{"formula": "VO3 (threefold site) adjacent to Sn in HfO2 with Δμ(O) = −3.9 eV", "xc": "VASP (PBEsol, Makov-Payne)", "trap depth of the first electron [eV]": 1.80, "optical trap depth of the first electron [eV]": 3.15, "effective Hubbard U of the defect [eV]": -0.512, "E_bind [eV]": 0.393}